We ran RPBE//rev-vdW-DF2 on HCOO(ads) on Ir(211) with an initial EtCp coverage of 1.6 per nm² (1.82 nm² cell) (remark: the same calculation in rev-vdW-DF2 missed its lab check on clean surfaces) and found that its formation energy (gas-phase references: H₂O, CH₄, H₂) is 1.28 eV.
We ran r2SCAN-D4/SMD//B3LYP-D4 on the Si–Si bond-breaking reaction of NH₄⁺/F⁻ with SiHF₂-SiH₃, a cluster model for silicon, in water (3 further explicit waters, etchant at 1 mol/L, its parts already together, associative path) (remark: this method missed its lab check; the change with temperature is unreliable) and found that its log10 of the per-bond transition state theory rate in s⁻¹ at 80 °C with 1 M preformed etchant complex is 2.4.
When an O atom (bonded to 2 In, 1 Ga and 1 Zn; 3.03 Å from the defect) at an O vacancy holding two H (charge +2; as one H on metal and a hydroxyl; the missing O was bonded to 4 In; nearest metals In at 2.1 Å, In at 2.3 Å, In at 2.5 Å, In at 2.6 Å and Ga at 3.3 Å) in amorphous In-Ga-Zn-O (In:Ga:Zn = 4:1:1) is calculated with r2SCAN (remark: not checked against measurements; a learned potential made the glass; without the cell's charged background, about 0.2 eV higher per unit of positive charge; with the core hole its sign may differ), the initial-state contribution to the O 1s binding energy shift from the average over O atoms in the defect-free film is 0.27 eV and the initial-state oxygen 1s core-electron binding energy minus that of the same atom without the defect is 0.28 eV.
We ran HSE06 on the Ag-vacancy pair (Ag(Zn)–V(O)) in ZnO (zinc oxide) (net spin 1 μB at charge +2 and 0 μB at charge +1) (remark: such energies were too low in their lab check) and found that its vertical emission energy for radiative capture of an electron by the defect in charge state +2 is 1.32 eV and its optical ionization energy (vertical) for hole detrapping from charge +2 is 1.23 eV.
We ran r2SCAN on r2SCAN+rVV10 geometries on a Ta atom (in C6H18N3Ta; bonded to 3 N, and to 2 O of the surface) of the adsorbed product of the step O-H* + O-Ta(NMe2)4* → (O)2Ta(NMe2)3* + HNMe2 (earlier: Ta(NMe2)5 binds at O-H and loses NMe2 as HNMe2) on OH-terminated amorphous Ta₂O₅ (4.7 OH nm⁻²) (coverage 0.79 per nm²) (remark: one small patch, and a learned potential made the glass; the surface is metastable, as it has a lower form; the product may have lower forms) and found that its Bader charge on Ta in the ground state is 2.60 e, its q_Bader(Ta) with the core hole (hole charge included) is 2.36 e and its change in adsorbate Bader electron population from the ground state to the core-hole state (overestimates electron transfer) is 0.29.
When the Ti_Si defect near the polar-face SiO₂/4H-SiC interface (1.3 Å into the 4H-SiC from interface 2, the C face, (000-1), of 4H-SiC against SiO2, at a site bonded to 4 C, Fermi level at the VBM of 4H-SiC, against hcp Ti and Si) is calculated with r2SCAN (remark: one site in one model; includes a wider rearrangement of the stack; its depth differs with its charge; not checked against measurements), the formation energy of the -2 charge state is 5.53 eV.
We ran HSE06 on the C-vacancy pair (C(N)–V(N)) in h-boron nitride (space group P6₃/mmc, hexagonal) (at the measured lattice, charge +1, spin 1/2, about Cs symmetry, nucleus: B with 1 N at 1.41 Å and 1 C at 1.51 Å, 1.51 Å from the atom with the most spin) (remark: in a test radical the isotropic part was over 25% off the all-electron value) and found that its isotropic hyperfine parameter a for ¹¹B is -22.2 MHz and its axial part b of the boron-11 hyperfine tensor (where A∥ = a + 2b) is -2.89 MHz.
When one NO molecule in normal-density SiO₂ continuous random network generated by bond switching (at one cell's lowest site, centred 3.14 Å from the nearest atom of the undisturbed glass, closest contact N to O 3.05 Å, at rest) is calculated with r2SCAN+rVV10 (remark: the glass is a bond-switching model; the search can miss sites where the gas takes an electron or reacts), the total Bader charge of the molecule is -0.01 e, the on-molecule spin as a fraction of the free-molecule spin (S/S_free) is 0.97, the molecular bond length is 1.164 angstrom, the maximum displacement magnitude among the glass matrix atoms is 0.03 angstrom and the deformation energy of the glass is 0.00 eV.
When an O interstitial near where Al₂O₃ meets the (0001) face of Al₀.₂₅Ga₀.₇₅N (0.5 Å into the Al0.25Ga0.75N from interface 1, the Ga face, (0001), of Al0.25Ga0.75N against Al2O3, bonded to 1 Al + 3 Ga at charge +2, bonded to 1 Al + 2 Ga at charge -2) is calculated with HSE06 (remark: one site in one model; includes a wider rearrangement of the stack; the defect moves or rebonds away from this site; this method missed its lab check), the E_t − E_v (+2/+1), Al₀.₂₅Ga₀.₇₅N is 0.89 eV, the E_C − E_t (+2/+1, Al₀.₂₅Ga₀.₇₅N) is 2.82 eV, the ε(+2/+1) − E_VBM, a-Al₂O₃ is 1.12 eV, the E_c − E(+2/+1), amorphous Al₂O₃ is 4.32 eV, the E_t − E_v (+1/0), Al₀.₂₅Ga₀.₇₅N is 1.30 eV and the E_C − E_t (+1/0, Al₀.₂₅Ga₀.₇₅N) is 2.41 eV.
When Si2H6 adsorbed on Si-terminated Mo3Si(110) precovered with 7.4 Br per nm² (1.35 nm² cell) is calculated with rev-vdW-DF2, the maximum Si–H bond distance in the adsorbate is 1.50 angstrom and the Si-Si bond length of the adsorbed species is 2.35 angstrom.
We ran optB88-vdW on rev-vdW-DF2 geometries on an ordered monolayer of the amine C8H19N (R-NH2 → RNH2*, R = octyl) on pristine (010) surface of β-Ga₂O₃ (1.46 molecules per nm², 1 per cell) (remark: not checked against measurements; the uncoated surface has a lower, rebuilt form) and found that its monolayer formation energy per molecule from the uncoated substrate and the vapor (negative values favorable) is -2.96 eV.
When MoO₂Cl₂ adsorbed on monolayer MoSe₂ (freestanding) (coverage 0.66 per nm², intact) is calculated with r2SCAN+rVV10, the nearest nonbonded approach of adsorbate Mo to surface Se is 3.70 angstrom, the largest-magnitude change in Mo-O bond length on adsorption (signed) is 0.005 angstrom and the largest-magnitude change in Mo-Cl bond length on adsorption (signed) is 0.003 angstrom.
We ran LC-ωPBE-D3(BJ)/SMD//B3LYP-D4 on the breaking of the Sc-O bond in a cluster model of Sc₂O₃, ScF₂(H₂O)-OSc(OH)₂(H₂O), on reaction with H₃PO₄ in the aqueous phase (3 further explicit waters, etchant at 1 mol/L, a path on which the metal first binds the new group) (remark: this method missed its lab check; includes the metal's uptake of water; the metal may hold too few waters; forms with a further bridge, which can be much lower, were left out) and found that its ΔG(separated reactants → reactant complex) at 25 °C is -117.8 kJ/mol, its first transition-state free energy referenced to the reactants at infinite separation (scandium–oxygen bond formation, 25 °C) is -104.8 kJ/mol, its free energy of intermediate 1 (bond not yet cleaved, new ligand other than water bound to the metal) at 25 °C with respect to the separated reactants is -148.0 kJ/mol, its ΔG(separated reactants → Int2) at 25 °C, with the bond still intact and a new ligand other than water on the metal is -119.0 kJ/mol, its Gibbs free energy change from the isolated reactants to transition state 3 (scandium–oxygen bond scission) at 25 °C is -106.7 kJ/mol and its relative free energy of the product complex (PC) at 25 °C, with the sum of the isolated reactants set to zero is -115.8 kJ/mol.
When C-site Pd in Si₂CN₄ (silicon carbodiimide nitride) (space group Aea2, orthorhombic) is calculated with r2SCAN (remark: this charge state isn't settled), the distance between Pd and its nearest neighbor N in the -1 charge state is 1.77 angstrom, the magnitude of the Pd displacement from its lattice site for defect charge -1 is 0.44 angstrom, the distance between Pd and its nearest neighbor N in the -2 charge state is 1.80 angstrom, the magnitude of the Pd displacement from its lattice site for defect charge -2 is 0.57 angstrom, the distance between Pd and its nearest neighbor N in the -3 charge state is 1.99 angstrom and the magnitude of the Pd displacement from its lattice site for defect charge -3 is 0.84 angstrom.
When the reaction CH3* + H* → CH4(g) (recombinative desorption) at two neighbouring top atoms (C-CH3 and C-H) on diamond(111) otherwise covered with H (0.88 nm² cell) is calculated with r2SCAN+rVV10 (remark: not checked against measurements), the ΔE_rxn (to separated products) is 3.14 eV.
When hexafluorobutadiene adsorbed on bare β-Si3N4(0001) (coverage 0.67 per nm², reacted: split into C2F3 (on N and Si), C2F2 (on N and Si) and F (on Si), 1 C-C and 1 C-F bonds opened) is calculated with ωB97M-V//r2SCAN+rVV10 (remark: not checked against measurements; the surface is metastable, as it has a lower form; other products may be lower), the adsorption energy of the reacted state relative to the gas-phase molecule (negative if exothermic) is -8.04 eV.
We ran HISS on a Si dangling bond (backed by two Si and one O) with Al in place of the Si near the interface of HfO2/SiO2 on Si(001) (0.5 Å into the Si from interface 4, the lower (001) face of Si against SiO2) (remark: one site in one model; one charge is only metastable; the same calculation in HSE06 missed its lab check) and found that its 0/-1 trap level above the silicon valence band edge is 1.89 eV.
When an In atom (neighbours O at 2.15, 2.16, 2.19, 2.20, 2.33 and 2.60 Å; nearest metal Zn at 3.16 Å; 3.96 Å from the defect) at an O vacancy holding one H (charge 0; as H on metal; the missing O was bonded to 1 In, 1 Ga and 1 Zn; nearest metals In at 2.0 Å, Zn at 2.2 Å, Ga at 2.4 Å, Zn at 3.1 Å and Zn at 3.2 Å) in amorphous In-Ga-Zn-O (In:Ga:Zn = 1:1:2) is calculated with LAK on r2SCAN geometries (remark: not checked against measurements; a learned potential made the glass; it may ionize in a larger cell; the isotropic part lacks core polarization; this form is never the stable one in HSE06), the a_iso(¹¹⁵In) is 129 MHz, the smallest-magnitude principal value of the ¹¹⁵In hyperfine tensor is 127 MHz, the middle eigenvalue of the In-115 hyperfine matrix (ordered by magnitude) is 127 MHz and the largest-magnitude principal value of the ¹¹⁵In hyperfine tensor is 133 MHz.
When the aqueous cleavage of the Si-C bond of SiF3-CH2Cl (a cluster model of a low-k film, as made or after a plasma) by OH⁻ (3 further explicit waters, etchant at 1 mol/L, associative path) is calculated with DLPNO-CCSD(T)/CBS//B3LYP-D4 plus ωB97M-V/SMD solvation (remark: this method missed its lab check; no saddle was found, so a constrained structure stands in for it; in ωB97M-V/SMD it lies below a neighboring minimum, so is no barrier from that side), the Gibbs free energy of the first transition state (Si-O bond formation and H transfer) relative to the separated reactants at 25 °C is 31.8 kJ/mol.
When the reaction Si-Si + H2S → Si-SH + H-Si of one molecule with one Si-Si bond in non-crystalline SiC hydrogenated to 42 at.% H (cell formula Si₄₀C₄₄H₆₀) (at one 2.21 Å bond picked for a low transition state, with the attacked Si bonded to 1 H, 2 C and 1 Si, and the leaving Si to 3 C and 1 Si at angles of 88°, 100° and 115° to the bond) is calculated with r2SCAN+rVV10 (remark: this method missed its lab check on reaction energies; the glass is a bond-switching model; other bonds change too; the attacked bond doesn't fully break), the reaction energy ΔE referenced to the isolated molecule and the bare glass, negative if favorable is 0.96 eV.
When Cu diffusion by exchange with a vacancy in AlOs (space group Pm3̄m, cubic) (on Os's site, paired with a vacancy of Os) is calculated with r2SCAN (remark: this method missed its lab check; an upper bound), the E_a for diffusion at constant c_v is 2.82 eV.
When (benzene)(1,3-cyclohexadiene)ruthenium adsorbed on bare β-Mo2N(001) (coverage 0.69 per nm², intact) is calculated with vdW-DF2 (remark: partly dissociated, with a bond stretched by over 18%; the surface is metastable, as it has a lower form), the d_min(Ru_ads-Mo_surf) is 2.49 angstrom.
We ran r2SCAN+rVV10 on O-deficient, Tm-doped monoclinic ZrO₂ (P21/c), 18.8% of cation sites holding Tm and 4.69% of O sites empty for charge neutrality (stress-free, one quasi-random Zr26Tm6O61 cell) (remark: not checked against measurements; the polar phase is strongly distorted; the monoclinic phase is strongly distorted) and found that its energy relative to the polar o-phase (Pca2_1) is -5.7 meV per formula unit.
When an In atom (neighbours O at 1.99, 2.20, 2.21 and 2.59 Å; H at 2.07 Å; nearest metal Ga at 3.02 Å; 1.75 Å from the defect) with the most spin in its sphere at an O vacancy holding one H (charge 0; as H on metal; the missing O was bonded to 2 In and 2 Ga; nearest metals In at 1.8 Å, Ga at 2.1 Å, In at 2.5 Å, Ga at 2.9 Å and In at 3.0 Å) in a-InGaO (In:Ga = 2:1) is calculated with r2SCAN (remark: not checked against measurements; a learned potential made the glass; it may ionize in a larger cell; this method's Ga and In couplings were 30 to 70% too small in two measured radicals; the isotropic part lacks core polarization; this form is never the stable one in HSE06), the a_iso(¹¹⁵In) is 3169 MHz, the smallest-magnitude principal value of the ¹¹⁵In hyperfine tensor is 3092 MHz, the middle eigenvalue of the In-115 hyperfine matrix (ordered by magnitude) is 3096 MHz and the largest-magnitude principal value of the ¹¹⁵In hyperfine tensor is 3319 MHz.